crystal  symmetry  functional  remark  energy of mixing from SiO2 and GeO2 in the P6422 structure [meV/atom]
Si2GeO6  C222  HSE06 hybrid DFT  doubtful: it includes the strain energy of another functional's geometry  1.343